Simulation summary

- Mo at the (221)[11̄0] Σ9 STGB of fcc Cu, substituting for Cu, 1.3 solute atoms per nm²: DFT (r2SCAN) (remark: the functionals differ on the solute's moment) Mo solute magnetic moment 0.85 μ_B